Ga11O15N (space group P1, no. 1) / HSE06 hybrid DFT / formation energy per atom -1.8 eV atom⁻¹
BeZrBC (space group P-3m1, no. 164) / r2SCAN meta-GGA / phonon-limited resistivity at room temperature along the most conductive direction (r2SCAN) 30.82 μΩ cm / r2SCAN electrical resistivity anisotropy ratio (max/min) 1.00 / r2SCAN electron-phonon resistivity at 77 K in the Ziman approximation 1.77 μΩ cm / temperature coefficient of the phonon-limited resistivity at room temperature 0.515 % per K / Drude momentum relaxation time at room temperature calculated with r²SCAN 10.5 fs / unscreened plasma frequency ω_p from the r²SCAN functional 3.89 eV
Ga5Co6Fe (space group Cmmm, no. 65) / r2SCAN meta-GGA / magnetization M 0.0 μ_B/atom
CdGaAsS (space group Pmm2) / r2SCAN meta-GGA / formation energy per atom -0.6 eV atom⁻¹
CuBiTe2 (space group P3m1, no. 156) / HSE06 hybrid DFT / computed lowest direct bandgap 1.08 eV / density ρ 7.37 g/cc / decomposition energy (negative if stable) 11 meV per atom
AlBeAsTe (space group Pmm2, no. 25) / r2SCAN meta-GGA / formation energy per atom -0.5 eV atom⁻¹
Ga9Zn3O16 (space group P-4m2, no. 115) / r2SCAN meta-GGA / density ρ 6.12 g/cc / decomposition energy (negative if stable) 43 meV per atom / cohesive energy 4.66 eV atom⁻¹ / density of states at the Fermi energy 0.04 per eV per atom
Ba3LaB3O9 (space group R-3, no. 148), temperature: 300 / HSE06 hybrid DFT / κ_L along the highest-κ_L direction (BTE, HSE06, 300 K) 0.89 W m⁻¹ K⁻¹ / isotopically pure mean κ_L at room temperature (HSE06, BTE) 0.78 W m⁻¹ K⁻¹ / 4ph share of the total scattering rate of heat-carrying phonons at room temperature (HSE06 phonon BTE) 29.4 % / cutoff MFP giving half of the total lattice thermal conductivity at room temperature by the BTE with the HSE06 hybrid functional 8.5 nm / lattice thermal conductivity along the a axis at room temperature from the Boltzmann transport equation with HSE06 0.72 W m⁻¹ K⁻¹ / HSE06 phonon thermal conductivity in the b direction at room temperature from Boltzmann transport theory 0.72 W m⁻¹ K⁻¹
Ir2TiHfLi2GeSi (space group P-4m2, no. 115) / r2SCAN meta-GGA / computed band gap E_g 1.2 eV
ZnLa2BaTe4S (space group I4/mcm, no. 140) / r2SCAN meta-GGA / cell volume per atom 32 Å³ per atom
Ba4RuSi (space group P4/nmm), wavelength: 633, thickness: 10 / r2SCAN, from the optical spectrum / Drude plasma energy ħω_p 1.06 eV
Sc2Hf4C7 (space group I4/mmm) / r2SCAN meta-GGA / elastic shear modulus 121 GPa / Young's modulus E 302 GPa
CoAl5(BO3)6 (space group P21/c) / Boltzmann equation in the hybrid HSE06 / HSE06 Boltzmann-transport lattice thermal conductivity anisotropy (highest/lowest direction) at room temperature 1.36 / HSE06-BTE phonon thermal conductivity at room temperature, minimised over all directions 25.47 W m⁻¹ K⁻¹ / mean ratio of phonon linewidth to phonon frequency at room temperature from the Boltzmann equation with HSE06 force constants 0.55 %
Sc2NiOs3 (space group R-3m) / r2SCAN meta-GGA / cell volume per atom 16 Å³ per atom
AlHg4Tl2Cl9 (space group P1, no. 1) / HSEsol / ε_∞ 3.49 / frequency of the softest optical mode at the Brillouin-zone center 15 cm⁻¹ / highest Γ-point phonon frequency including LO–TO splitting 516 cm⁻¹
BeAg2GeS4 (space group I-4, no. 82) / HSE06 hybrid DFT / computed band gap E_g 2.7 eV